DFT results

With PET-MAD-S 1.6 (machine-learned potential), we obtain for indium gallium aluminum antimonide (In2GaAl2Sb5) (R3m, no. 160) a compression modulus of 47 GPa.
Calculations on titanium iridium oxide (TiIrO4) (Cmmm, no. 65) with DFT (PBEsol) yield a volume of 10.6 Å3/atom.